DFT results

formula	system	functional	minimum Ce–O_ligand bond length [Å]	longest bond length from Ce to the ligand's O [Å]	shortest cerium–water bond length [Å]	longest Ce–OH2 bond length [Å]
aqueous [Ce(CO3)(H2O)7]⁺	capped square antiprismatic, doublet, ligand bound by 2 O; ligand, in any protonation state: carbonate	B3LYP-D4/C-PCM with no outer waters	2.428	2.459	2.616	2.669